DFT results

Sr2In3Ge in Cm; r²SCAN; interband contribution to ε2 at 3 eV 16; interband contribution to ε2 at 5 eV 4.4
CrCo2GaC in P4/mmm; r²SCAN; 450 nm reflectance 43 %; 550 nm reflectance 45 %; 633 nm reflectance 50 %; 650 nm reflectance 50 %
CuMg(SeO3)2 in No. 12; r2SCAN+U; site-averaged Cu spin moment (incl. induced contributions) 1 μB
RbGd2CuSe4 in No. 63; r2SCAN+rVV10; ∂Eg/∂p -36.3 meV/GPa; calculated dE_g/d ln V 1.83 eV; calculated hydrostatic deformation potential of the lowest direct gap (dE/d ln V) 1.23 eV; logarithmic volume derivative of the magnetic moment 0.01; inverse volume compressibility 50.4 GPa
Ta2V2C3 in C2/m; r²SCAN; C11 415 GPa; C12 165 GPa; C13 186 GPa; C22 513 GPa; C23 91.5 GPa; C33 430 GPa
Ti4Fe3Cu in No. 123; r²SCAN; Ti–Fe nearest-neighbor distance 2.54 angstrom; Ti–Cu nearest-neighbor distance 2.67 angstrom
C15H11IO4 in P-1; r2SCAN+rVV10; average electron effective mass 11.00 m_e
V5Ru6Pd in No. 71; r²SCAN; V–Ru nearest-neighbor distance 2.51 angstrom; Ru–Pd nearest-neighbor distance 2.72 angstrom
Li3NbO4 in I-43m; GW (G₀W₀@r2SCAN); calculated Eg (direct) 6.44 eV; quasiparticle residue at the top of the valence band 0.77; QP weight at the CBM 0.81; calculated Eg^SOC 6.41 eV; calculated minimum direct band gap with spin-orbit coupling 6.43 eV
Ba2PdAu in No. 123; r²SCAN; cell volume per atom 30.2 A^3/atom
C13H8Br2O in No. 37; r2SCAN+rVV10; Vzz at the O nucleus -17.9 ×10²¹ V/m²; EFG asymmetry parameter η at the O site 0.22; O quadrupolar coupling magnitude 11.1 MHz; highest-frequency O NQR line 3.29 MHz; Vzz at the Br nucleus 73.9 ×10²¹ V/m²; EFG asymmetry parameter η at the Br site 0.12
SrAu4Cd2 in No. 139; r²SCAN; Vzz at the Sr nucleus -0.25 ×10²¹ V/m²; EFG asymmetry parameter η at the Sr site 0.00; Sr quadrupolar coupling magnitude 1.88 MHz; highest-frequency Sr NQR line 0.313 MHz; Vzz at the Cd nucleus -1.08 ×10²¹ V/m²; EFG asymmetry parameter η at the Cd site 0.00
O3-lithium titanium disulfide; r²SCAN; volume-normalised absorption cross-section of a small spherical particle in water over 400–700 nm 4.5 μm²/μm³; volume-normalised absorption cross-section of a small spherical particle in water over 700–1350 nm 13 μm²/μm³
Au2In2Ga in No. 11; r²SCAN; real part of the dielectric constant at a wavelength of 633 nm -14; imaginary part of the relative permittivity at 633 nm 20
BaY2Ni4Ga2 in No. 12; r²SCAN; mean net atomic charge of Ba from Bader analysis 1.07 e; mean net atomic charge of Y from Bader analysis 1.56 e; mean net atomic charge of Ni from Bader analysis -0.82 e; mean net atomic charge of Ga from Bader analysis -0.46 e
Sc2Pt2Ga3Al in No. 8; r²SCAN; interband contribution to ε2 at 0.5 eV 43; interband contribution to ε2 at 0.75 eV 27; interband contribution to ε2 at 1 eV 24; interband contribution to ε2 at 1.25 eV 23; interband contribution to ε2 at 1.5 eV 27; interband contribution to ε2 at 2 eV 21
TiTa2Nb2 in C2/m; r²SCAN (remark: metallic, and in good metals electrons carry most of the heat); Pugh's ratio B/G 4.27; longitudinal wave speed cL 4.49 km/s; speed of sound (transverse waves) 1.90 km/s; average sound velocity 2.15 km/s; ΘD 245 K; minimal lattice thermal conductivity (k_min) 0.68 W m-1 K-1
Y2Rh2Cu in Immm; r²SCAN; G 34.3 GPa; elastic modulus (E) 93.6 GPa; lateral contraction ratio ν 0.37; crystal density 7.71 g cm⁻³; inverse volume compressibility 116 GPa; Ranganathan–Ostoja-Starzewski anisotropy index 0.72
Pd2Au3In in Fddd; r²SCAN; interband contribution to ε2 at 3 eV 9.0; interband contribution to ε2 at 5 eV 5.6
Gd4O4Se3 in No. 38; r²SCAN; 4p orbital population per Se atom (occupied states) 4.5; DOS-weighted average of E − E_VBM over occupied Se 4p states -2.44 eV
Ba4TeSeS2 in No. 10; r2SCAN+rVV10; 4p orbital population per Se atom (occupied states) 5.5; DOS-weighted average of E − E_VBM over occupied Se 4p states -0.89 eV; 3p orbital population per S atom (occupied states) 5.5; DOS-weighted average of E − E_VBM over occupied S 3p states -1.29 eV
Cs2ThMo3O12 in Pnnm; r²SCAN; conduction-band effective mass along a 4.5 m_e; electron effective mass me* along the b direction 36 m_e
TaRu in No. 51; r²SCAN; lightness in the CIE L*a*b* color space 79; CIE a* 2; colour coordinate b* -1; C*ab 2
EuPd2Sn2 in No. 129; r²SCAN; 5d orbital population per Eu atom (occupied states) 1.6; centre of gravity of the occupied Eu 5d states with respect to the Fermi energy -2.81 eV; 4f orbital population per Eu atom (occupied states) 6.8; centre of gravity of the occupied Eu 4f states with respect to the Fermi energy -0.31 eV; 4d orbital population per Pd atom (occupied states) 9.3; centre of gravity of the occupied Pd 4d states with respect to the Fermi energy -3.33 eV
Au2In3Al in No. 115; r²SCAN (remark: metallic, and in good metals electrons carry most of the heat); Pugh's ratio B/G 2.99; longitudinal wave speed cL 3.49 km/s; speed of sound (transverse waves) 1.68 km/s; average sound velocity 1.89 km/s; ΘD 200 K; minimal lattice thermal conductivity (k_min) 0.48 W m-1 K-1
NiRh4ZnGa2 in No. 123; r²SCAN; 4s orbital population per Ga atom (occupied states) 1.2; centre of gravity of the occupied Ga 4s states with respect to the Fermi energy -7.47 eV; 4p orbital population per Ga atom (occupied states) 2.3; centre of gravity of the occupied Ga 4p states with respect to the Fermi energy -4.08 eV
Zr8Bi2S in No. 12; r²SCAN; 4d orbital population per Zr atom (occupied states) 3.1; centre of gravity of the occupied Zr 4d states with respect to the Fermi energy -1.51 eV; 6s orbital population per Bi atom (occupied states) 1.6; centre of gravity of the occupied Bi 6s states with respect to the Fermi energy -11.77 eV; 6p orbital population per Bi atom (occupied states) 3.6; centre of gravity of the occupied Bi 6p states with respect to the Fermi energy -3.48 eV
Ca2IrIn8 in No. 123; r²SCAN; incompressibility 57 GPa
ScTiSi in No. 189; r²SCAN; (ρλ)_max (worst transport axis) 30.1 ×10⁻¹⁶ Ω m²; transport spin polarization 40 %
Sc2InSi in Amm2; r²SCAN; ⟨V_Bader⟩(Sc) 12.8 Å³; ⟨V_Bader⟩(In) 30.1 Å³; ⟨V_Bader⟩(Si) 29.1 Å³
Cs2Se2O5 in No. 8; r2SCAN+rVV10 shifted to the HSE06 gap; refractive index n for 589 nm light polarised almost normal to the a–b plane 1.70; refractive index for 589 nm light polarised at an angle of 6° to the a-axis 1.82; refractive index n along [010] at λ = 589 nm 1.85
ScMgPt2Al2 in No. 164; r²SCAN; 3d-projected local density of states at the Fermi level per eV per scandium atom 0.84; 5d-projected local density of states at the Fermi level per eV per platinum atom 0.20; 3p-projected local density of states at the Fermi level per eV per aluminum atom 0.49